Simulation summary

EuB2S4 in P21/c, no. 14 by Boltzmann equation in r²SCAN -> proportion of κL due to wave-like phonon tunnelling at 300 K (Boltzmann equation, r2SCAN) 11.33 %, average phonon linewidth-to-frequency ratio at 300 K from the Boltzmann transport equation with r2SCAN 1.59 %
CuIn2AsTe2 in I-4m2, no. 119 by Boltzmann equation in r²SCAN -> proportion of κL due to wave-like phonon tunnelling at 300 K (Boltzmann equation, r2SCAN) 0.78 %, mean fractional phonon linewidth ⟨Γ/ω⟩ at T = 300 K from r²SCAN 1.3 %
ordered CaTe0.5Se0.5 in R3m, no. 160 by Boltzmann equation in r²SCAN+rVV10 -> proportion of κL due to wave-like phonon tunnelling at 300 K (Boltzmann equation, r2SCAN) 2.30 %, anisotropy factor κ_lat(max)/κ_lat(min) at T = 300 K from the BTE with the r2SCAN meta-GGA 1.67, lowest directional κL at 300 K (r2SCAN, phonon BTE) 1.66 W m⁻¹ K⁻¹, average phonon linewidth-to-frequency ratio at 300 K from the Boltzmann transport equation with r2SCAN 2.07 %, direction-averaged lattice contribution to the thermal conductivity at 300 K from Boltzmann transport theory at the r2SCAN level 2.40 W m⁻¹ K⁻¹, average κ_lat (r2SCAN+vdW, 300 K, grain size 20 nm) 1.38 W m⁻¹ K⁻¹
YIn3N4 in Cm, no. 8 by Boltzmann equation in r²SCAN -> proportion of κL due to wave-like phonon tunnelling at 300 K (Boltzmann equation, r2SCAN) 0.00 %, anisotropy factor κ_lat(max)/κ_lat(min) at T = 300 K from the BTE with the r2SCAN meta-GGA 1.40, lowest directional κL at 300 K (r2SCAN, phonon BTE) 37.51 W m⁻¹ K⁻¹, average phonon linewidth-to-frequency ratio at 300 K from the Boltzmann transport equation with r2SCAN 0.30 %, Tr(κL)/3 (r2SCAN, T = 300 K) 44.5 W m⁻¹ K⁻¹